Simulation summary

PBE+D3(BJ) run on Cu1 O2 Sn1 (P4mm, #99), 2D sheet, number of layers: 1 (remark: doubtful) finished: work function φ = 5.2 eV
DFT (PBEsol) run on Al2 Co1 Ir1, (110) thin film, ~8 Å thick, outermost Al replaced by Ni finished: work function φ = 5.1 eV
DFT (PBE) run on L10 CoPt(110) surface, 9.5 Å thick film finished: work function φ = 5.1 eV
DFT (r2SCAN) run on Hf1 Zr1(11-20) surface (P-6m2, #187), 9.5 Å thick film finished: work function φ = 3.1 eV
PW91 run on Co1 Si2, (111) thin film, ~12 Å thick, outermost Si replaced by V finished: work function φ = 3.4 eV
DFT (PBEsol) run on Ag1 Au2 Pt3(100) surface (C2, #5), 7.0 Å thick film finished: work function φ = 5.6 eV
DFT (LDA) run on C40 NbSi2(0001) surface, 10.9 Å thick film finished: work function φ = 4.3 eV [measured: NbSi2 (P6222): work function = 4.34 eV]
DFT (PBE) run on Fe4 Ni1(110) surface (I4/m, #87), 4.5 Å thick film finished: work function φ = 4.0 eV
DFT (PBE) run on Ti1 W1(001) surface (P21/m, #11), 20.5 Å thick film finished: work function φ = 2.7 eV
PBE+D3(BJ) run on α′-Ag3In(111) surface, 9.8 Å thick film finished: work function φ = 4.3 eV
optB88-vdW run on Br1 P1 Pb1 Zr1 (Pmn21, #31), 2D sheet, 2 monolayers finished: work function φ = 4.5 eV
DFT (PBE) run on TiNbSi4 (Amm2), (010) surface, 5.3 Å film finished: work function φ = 4.7 eV